Simulation summary

zinc-blende BN (biaxial ε$_{∥}$ = -1%, (110) plane) was studied in DFT (PBE), where its directionally averaged hole effective mass (harmonic mean) equals 0.529 m_0, its energy difference ΔE with respect to the unstrained lattice equals 3.772 meV atom⁻¹ and its ⟨σ$_{∥}$⟩ (tension positive) equals -10.31 GPa. Within DFT (PBE), tetragonal AgGaS$_{2}$ is found to have a directionally averaged hole effective mass (harmonic mean) of 0.363 m_0. 2H-SnS2 (P-3m1) (-1.5% biaxial strain in the (0001) plane) was studied in PBE+D3(BJ), where its directionally averaged hole effective mass (harmonic mean) equals 1.044 m_0, its isotropic shear modulus μ (Hill approximation) equals 23.70 GPa, its Hill-averaged Young's modulus equals 59.12 GPa, its C11 equals 139.4 GPa and its C12 equals 37.70 GPa. Within PBEsol+SOC, cristobalite-like GeSe$_{2}$ (I$\bar{4}$2d) is found to have a directionally averaged hole effective mass (harmonic mean) of 0.354 m_0. Au$_{2}$S (Pn$\bar{3}$m) (at 1 GPa) was studied in PBE+D4, where its directionally averaged hole effective mass (harmonic mean) equals 0.415 m_0. cubic BAs (at 2.5 GPa) was studied in GFN1-xTB (tight binding), where its directionally averaged hole effective mass (harmonic mean) equals 0.203 m_0. Within GLLB-SC, NaCl-type SrS (biaxial ε$_{∥}$ = +1.2%, (001) plane) is found to have a directionally averaged hole effective mass (harmonic mean) of 0.656 m_0. Within DFT (LDA), quartz (SiO$_{2}$) (P3$_{1}$21) (biaxial ε$_{∥}$ = +1%, (0001) plane) (remark: doubtful) is found to have a directionally averaged hole effective mass (harmonic mean) of 3.362 m_0.